ordered Hf0.5Ti1.5CN [P4mm], (1 1 0) slab, film 8.7 angstroms in thickness; r²SCAN; theoretical band gap: 0.00 eV
Pt3VLa2Si4 [P-4m2], Al at the Si position (Al_Si) (site 2 of 3), 1-in-16 replacement; PBEsol+DMFT; largest lasting moment of a d shell in the paramagnet: 1.579 μB; largest instantaneous moment of a d shell: 2.428 μB